Within r²SCAN, the (110) surface of ZnSb2 (Pna21) is found to have a surface energy σ of 0.42 J m-2.
The (110) facet of Li3GaGe2 (Cmcm) was studied in r2SCAN+rVV10 (remark: perhaps lowered by a distortion), where its surface energy σ equals 0.63 J m-2.